Computed values

With r2SCAN+rVV10, we obtain for the band of the Si-O stretch of OH bonded to Mo and Si (mixed with the bend of OH bonded to Si; motion of the slab's own bonds; 2 modes per cell) at the reacting site after the step Mo(CO)6 → Mo(CO)5* + CO on α-cristobalite SiO2(101) with 4.9 single silanols per nm² (1.6 nm² cell) (remark: not checked against measurements; the product may have lower forms) an integrated IR absorption intensity per cell, polarised along the surface normal of 130 km/mol.
With r2SCAN+rVV10, we obtain for EtOH adsorbed on fluorinated α-Al2O3(0001), with 5.1 terminal F and 5.1 bridging F per nm² (adsorbed without dissociation, 0.73/nm²) (remark: a bond of the surface opens) a length of the shortest adsorbate-to-surface O-Al bond of 1.86 Å, a shortest H···F hydrogen-bond distance (adsorbate O-H donor) of 1.67 Å, a largest Δd(C-O) on adsorption of 0.059 Å, a largest Δd(O-H) on adsorption of 0.017 Å and a largest Δd(C-H) on adsorption of -0.013 Å.
With transition-state theory on r2SCAN+rVV10 with PBEsol's prefactor, we obtain for a tantalum adatom on tungsten (211) (remark: this method missed its lab check on barriers; the program warned about an electronic state; the slab's magnetism may be an artefact) a per-path rate constant for hopping in the direction with the second-lowest barrier at 25 °C of 4.1e-43 s⁻¹, a per-path rate constant for hopping in the direction with the second-lowest barrier at 100 °C of 4.2e-32 s⁻¹, a per-path rate constant for hopping in the direction with the second-lowest barrier at 250 °C of 1.5e-19 s⁻¹ and a per-path rate constant for hopping in the direction with the second-lowest barrier at 400 °C of 1.4e-12 s⁻¹.
With LDA on PBEsol geometries, we obtain for a random distribution of Re on the Rh sublattice of rhodium [Fm-3m] (defect-to-lattice-site ratio 2.9:100) a density of states at the Fermi level of 1.2 states/(eV atom).
With r²SCAN, we obtain for an N vacancy with added F near the Al2O3/Al0.25Ga0.75N(0001) interface (1.5 Å into the Al0.25Ga0.75N from its (0001) gallium-face interface with Al2O3 (interface 1)) (remark: one site in one model; the defect moves or rebonds away from this site; not checked against measurements) a F trapping energy relative to the F interstitial 5.1 Å into Al0.25Ga0.75N (positive = bound), E_F at the gap center of Al0.25Ga0.75N of 3.23 eV and an energy gained by moving F from an interstitial site 5.1 Å into Al0.25Ga0.75N to the bound site, E_F at the conduction-band edge of Al0.25Ga0.75N of 2.32 eV.
Calculations on P_Si in zirconium silicate [I4_1/amd] (charge -2, spin 1/2, about C1 symmetry, nucleus: Zr with 8 O at 2.10 to 2.34 Å, 3.1 Å from the atom with the most spin) with HSE06 (remark: this charge is never the stable one; the isotropic part is numerically unsure by about 3 MHz; the isotropic part lacks core polarization) yield a ⁹¹Zr Fermi contact term A_iso of 7.17 MHz.
Calculations on a V_Si + 4H complex near the amorphous SiO2/amorphous InGaZnO4 interface (1.8 angstroms inside the SiO2 (amorphous) from interface 1) with TASK (remark: one site in one model; shallow levels aren't counted) yield a stable defect charge at E_F − E_V = 0, with E_V that of a-InGaZnO4 of 1 e and an equilibrium charge state at E_F = E_C in a-InGaZnO4 of 0.00 e.
With DD-RSH-CAM, we obtain for Li on In's site in InAl3As4 [P-43m] (an ordered alloy) (remark: not converged with the cell's size; may be too deep) an E(-/0) - E_VBM of 0.33 eV, an E_CBM - E(-/0) of 1.93 eV, an E(2-/-) - E_VBM of 0.64 eV and an E_CBM - E(2-/-) of 1.62 eV.
Calculations on a loss peak (mostly the bend of CH bonded to two C and two Mo) in the infrared difference spectrum (after less before, reacting groups only, field normal to the surface, 20 cm-1 line width) of the step C5H5* → C5H4* + H* (earlier: Cp is adsorbed alone) on Mo(110) (clean) (cell area 1.1 nm²) with r2SCAN+rVV10 (remark: not checked against measurements; the product may have lower forms) yield an IR intensity loss per cell (equivalent single line of the same peak height) of 2.4 km/mol.
With LAK with a full core hole on r2SCAN geometries, we obtain for an O atom (of a hydroxyl; neighbours Zn at 1.94 Å (which has 4 O), In at 2.29 Å (5 O), In at 2.33 Å (6 O); H at 0.969 Å; 0.97 Å from the defect) at interstitial H (charge +1; as a hydroxyl; nearest metals Zn at 2.3 Å, Zn at 2.5 Å, In at 2.6 Å, In at 2.8 Å and In at 2.8 Å) in amorphous In-Ga-Zn oxide (In:Ga:Zn = 3:1:1) (1 eV broadening, energy scale calibrated to ZnO's measured peak) (remark: not checked against measurements; a learned potential made the glass; includes a lasting rearrangement of the glass) an O K-edge absorption intensity at the top of peak 1 of 3 (as a cross section) of 1.42 Mb, an O K-edge absorption cross section at the 2nd of 3 peaks of 0.76 Mb and an O K-edge NEXAFS cross section at the 3rd of 3 maxima of 0.58 Mb.
Calculations on the reaction Si-OH + CH3OH → Si-OCH3 + H2O of one molecule with one Si-OH bond in amorphous SiO2 with one OH group to six Si (modelled as Si36O75H6) (at one 1.61 Å bond picked as typical, with the attacked Si bonded to 4 O, and the leaving O to 1 H and 1 Si at an angle of 123° to the bond) with r2SCAN+rVV10 (remark: not checked against measurements; the glass is a bond-switching model; other bonds change too) yield a reactant complex energy with respect to the isolated molecule and the empty glass of -0.72 eV.
With PBEsol, we obtain for a random distribution of Mo on the Sc sublattice of scandium trialuminide [Pm-3m] (c = 5.8/100 per lattice site, or 23% relative to Sc sites only) a minimum Mo–Mo nearest-neighbor distance of 4.15 Å, a d_min(Mo–Sc) of 3.77 Å, a d_min(Mo–Al) of 2.62 Å, a minimum Sc–Sc nearest-neighbor distance of 3.96 Å, a d_min(Sc–Al) of 2.81 Å and a minimum Al–Al nearest-neighbor distance of 2.65 Å.